Simulation summary

Li2PtGa (space group F-43m) by SevenNet-l3i5 (machine-learned potential) (remark: without LO-TO splitting) → highest-frequency Γ mode without LO–TO splitting 405 cm-1
Ga1 In3 Se3 Te1 (space group P3m1, trigonal), (0001)-plane biaxial strain: -1.2% by PET-OMat-S+D3(BJ) (machine-learned potential) → volume 29 Å^3/atom
Cd3 Mg3 S8 Zn2 (space group Pm, monoclinic) by PBEsol (remark: doubtful: it includes the strain energy of another functional's geometry) → enthalpy of formation -1.0 eV per atom
N1 Sb3 Te3 (space group P-62m, hexagonal) by PBEsol → enthalpy of formation 0.2 eV per atom
In3GaP4 (space group Cm) by PET-MAD-S 1.6 (machine-learned potential) → bulk modulus K 67 GPa
N2 Sn1 Zn1 (space group P3m1, trigonal) by PBEsol → bulk modulus K 141 GPa
InSnTe2 (space group P4/mmm), -1% biaxial strain in the (001) plane by r²SCAN → lattice strain perpendicular to the (001) planes 1.300 %
Hf1 N3 Zr2 (space group Cm, monoclinic) by PBEsol → calculated band gap E_g 0.0 eV